Relaxed structures from a DFT study of N on O's site next to Zn on Sn's site in SnO2 (P42/mnm)

They can include metastable forms, forms that only their symmetry keeps from distorting, and reference structures, such as a clean host or a free molecule. Many lattices were held, and may come from another functional. Learned potentials proposed many of the starting structures, and made any amorphous part.

A supercell with the defect (1 N, 79 O, 39 Sn and 1 Zn atoms, net moment 1 μB), relaxed in HSE06:
120
Lattice="9.5191 -4.7596 -6.4013 -4.7596 -9.5191 6.4013 -9.5191 4.7596 -6.4013" pbc="T T T"
O 0.95 -0.857 -11.243
O 1.449 -3.283 -9.619
O -1.465 -1.468 -9.61
O -3.312 1.44 -9.586
O -0.912 -3.815 -8.009
O 3.835 -3.835 -8.01
Sn -2.373 -2.389 -7.999
Sn 2.376 -2.385 -8.009
O -3.839 -0.949 -8.001
O 0.923 -0.924 -8.016
O -5.694 0.898 -8.001
O -3.889 -6.693 -7.207
N -3.617 -7.709 -6.376
O -1.375 -6.208 -6.37
O 3.286 -6.196 -6.41
Sn -0.006 -4.754 -6.403
Sn 4.751 -4.762 -6.403
O -3.281 -3.384 -6.414
O 1.46 -3.307 -6.406
O 6.198 -3.305 -6.389
O -6.179 -1.512 -6.418
O -1.471 -1.464 -6.404
Sn -4.756 -0.005 -6.405
Sn 0.006 -0.006 -6.407
O -3.3 1.446 -6.403
O -8.066 1.467 -6.412
Sn -4.762 -4.808 -6.28
O -5.73 -8.613 -4.785
O -0.926 -8.612 -4.81
Sn -7.171 -7.149 -4.776
Sn -2.303 -7.063 -4.794
Sn 2.346 -7.099 -4.813
Sn 7.137 -7.148 -4.805
O 5.667 -5.707 -4.795
O 0.949 -5.64 -4.77
O 3.824 -3.862 -4.792
O -5.697 -3.829 -4.768
O -0.912 -3.822 -4.786
Sn -7.148 -2.372 -4.798
Sn -2.366 -2.379 -4.792
Sn 2.376 -2.385 -4.804
O -8.568 -0.9 -4.825
O -3.837 -0.934 -4.809
O 0.918 -0.939 -4.82
O -5.693 0.905 -4.811
Sn -7.146 2.385 -4.815
O -3.798 -5.611 -4.69
Sn 4.654 -9.436 -3.342
O -10.986 -1.355 -3.285
O -1.457 -10.983 -3.209
Sn -4.744 -9.504 -3.215
Sn -0.008 -9.528 -3.206
O 1.506 -8.1 -3.191
O 6.214 -8.131 -3.187
O -3.279 -8.044 -3.206
O 3.347 -6.289 -3.183
O -6.213 -6.223 -3.196
O -1.415 -6.211 -3.164
Sn -9.522 -4.769 -3.189
Sn 4.759 -4.77 -3.194
Sn -4.776 -4.733 -3.159
Sn 0.008 -4.729 -3.185
O -8.064 -3.296 -3.204
O -3.312 -3.27 -3.187
O 1.463 -3.291 -3.189
O -6.212 -1.457 -3.204
O -1.429 -1.443 -3.208
Sn -9.526 0.017 -3.221
Sn -4.76 0.002 -3.208
O -3.319 1.484 -3.211
Zn -11.496 -2.347 -1.705
Sn 2.362 -11.904 -1.59
O 0.924 -10.445 -1.605
O 3.973 -8.755 -1.583
O -5.678 -8.608 -1.608
O -0.905 -8.599 -1.599
Sn -7.126 -7.151 -1.597
Sn -2.375 -7.148 -1.589
Sn 2.379 -7.15 -1.594
O -8.557 -5.707 -1.602
O -3.831 -5.678 -1.6
O 0.94 -5.682 -1.597
O -10.407 -3.927 -1.585
O -5.701 -3.822 -1.589
O -0.921 -3.824 -1.594
Sn -7.161 -2.36 -1.607
Sn -2.369 -2.352 -1.614
Sn 2.385 -2.361 -1.598
O -8.591 -0.896 -1.62
O -3.839 -0.908 -1.603
O 0.931 -0.895 -1.589
O -1.454 -10.989 -0.006
O 3.235 -10.947 0.037
Sn -0.002 -9.53 0.006
O -3.306 -8.058 -0.002
O 1.497 -8.096 -0.013
O -10.95 -6.238 0.006
O -6.205 -6.221 0.004
O -1.47 -6.213 0.007
Sn -9.491 -4.774 -0.009
Sn -4.751 -4.76 -0.036
Sn -0.008 -4.76 -0.005
O -8.073 -3.276 0
O -3.305 -3.293 -0.011
O -1.478 -1.451 0.001
Sn -0.066 0.007 -0.031
O -5.726 -3.792 1.515
O 0.909 -10.453 1.612
O -5.696 -8.609 1.58
O -0.896 -8.592 1.595
Sn -7.131 -7.155 1.594
Sn -2.39 -7.148 1.636
O -8.566 -5.674 1.605
O -3.872 -5.651 1.593
O -0.898 -3.792 1.574
O -1.45 -10.998 3.192
Sn -4.706 -9.466 3.189
O -3.296 -8.041 3.172
O -6.17 -6.225 3.216
O -5.775 -8.641 4.766
